Calculated properties

Formula; Space group; Case; Functional; Remark; Result
Sr2Pd2In3; C2/m; Sn substituting for In (4-fold site), 1 in 12; r²SCAN; -; density of states within about 0.4 eV of the Fermi level 0.469 states/eV per atom
cubic double perovskite Sr2AlTaO6; -; antimony-for-aluminum substitution, 1 out of 4; RS-DDH; -; "calculated widest gap near the Fermi level 3.357 eV; calculated gap between filled and empty levels 3.357 eV"
rhombohedral ZrMoN2; R-3; neutral molybdenum vacancy (site 2 of 2), 48 atoms per supercell, pure elements as reference; r²SCAN; doubtful: a reported test of magnetic order or of stability may not show what is said of it; formation energy 0.99 eV
hexagonal Fr2RbSb; P6_3/mmc; (0001) facet, film thickness 18.0 Å; r2SCAN+D3(BJ); -; surface energy 0.17 J/m²
monoclinic Cs2GeSeTe; P2_1/m; (010) facet, film thickness 4.4 Å; HSE06; -; electron affinity 1.53 eV
ZrMoO4; I41/amd; (110) surface, 7.0 Å film; TM; -; largest spin moment on one atom 1.676 μB
hexagonal Zr6MnPb2; P-62m; -; PBEsol; -; bulk modulus 107 GPa
monoclinic Co2AgCu; Cm; neutral cobalt on the copper site, periodic cell with 36 atoms; PBEsol; -; "density of states within about 0.4 eV of the Fermi level 0.754 states/eV per atom; spin polarisation near the Fermi level -57.39 %; net spin moment of the cell 31.3 μB; largest spin moment on one atom 1.726 μB"
tetragonal Fe4Pt5Ni; P4/mmm; -; HSE06; -; "density of states within about 0.2 eV of the Fermi level 0.405 states/eV per atom; spin polarisation near the Fermi level -48.28 %"
hexagonal W2N3; -; nanosheet, 2L; vdW-DF3-opt2; -; density of states within about 0.2 eV of the Fermi level 0.404 states/eV per atom
orthorhombic Bi2AlGaO6; Pcc2; -; mBEEF; doubtful: it includes the strain energy of another functional's geometry; formation energy -1.99 eV per atom
Fe2ZnAl; I-4m2; -; r²SCAN; -; calculated band gap 0.00 eV
SiSe2; P21/c; Pb substituting for Si (site 2 of 2), 1 in 8; LDA; doubtful: it includes the strain energy of another functional's geometry; substitution energy 1.38 eV
trigonal CsYMnBr6; P312; potassium-for-cesium substitution, 1 out of 6; r²SCAN; -; "net spin moment of the cell 30 μB; largest spin moment on one atom 4.616 μB"
monoclinic Cd3Al2GaAs3Se3; Cm; -; PET-OMat-S (machine-learned potential); -; volume 26.4 Å³ per atom
BaNiGe; -; film with its surfaces parallel to the (001) planes, approximately 8 Å thick, indexed in the ordered unit cell, with Ga on the outermost Ge sites; r²SCAN; -; density of states within about 0.2 eV of the Fermi level 0.859 states/eV per atom